Simulation summary

crystal  space group  method  result
ZrAsTe  Immm  r2SCAN  ε2 at 3 eV excluding the intraband (Drude) term 16; ε2 at 5 eV excluding the intraband (Drude) term 11
Y4ScCu5  P4/mmm  r2SCAN  reflectance dip wavelength 410 nm; dip reflectance 30 %
NaSi6  Cmcm  r2SCAN  resistivity × MFP, worst axis 55.9 ×10⁻¹⁶ Ω m²
TiNb2P  Cmcm  r2SCAN  avg. Bader vol. (Ti) 11.9 Å^3; avg. Bader vol. (Nb) 17.6 Å^3; avg. Bader vol. (P) 18.5 Å^3
V4MoFe  P4/mmm  r2SCAN  Fermi-level density of states 0.61 per eV per atom
Sr3Mg3Zn8  Immm  r2SCAN  formation energy per atom -0.20 eV/atom
Ca2Rh2Si  C2/c  r2SCAN  CIE 1976 lightness 77; a* (CIELAB colour) -1; b* 2; CIELAB chroma C* 2
Hf3Pd4Bi4  I-42m  r2SCAN  slope of Eg versus pressure 21.1 meV/GPa; calculated volume deformation potential of the band gap aV -2.17 eV; calculated volume deformation potential of the minimum direct band gap -2.90 eV; hydrostatic bulk modulus 103 GPa
SrCaPtAg  F-43m  r2SCAN  abs. cross section per particle volume (small sphere in water, 400–700 nm) 27 μm²/μm³; abs. cross section per particle volume (small sphere in water, 700–1350 nm) 8.9 μm²/μm³
BaV4F12  I4/mmm  r2SCAN+U  magnitude of e²qQ/h at the V site 5.52 MHz; V NQR frequency ν_NQR (highest line) 1.18 MHz
Ba3Dy2O5Cl2  I4/mmm  r2SCAN  energy offset between the first and second valence bands 0.00 eV
Rh2PtIn  I4/mmm  r2SCAN  ε2 at 0.5 eV excluding the intraband (Drude) term 78; ε2 at 0.75 eV excluding the intraband (Drude) term 58; ε2 at 1 eV excluding the intraband (Drude) term 54; ε2 at 1.25 eV excluding the intraband (Drude) term 44; ε2 at 1.5 eV excluding the intraband (Drude) term 38; ε2 at 2 eV excluding the intraband (Drude) term 31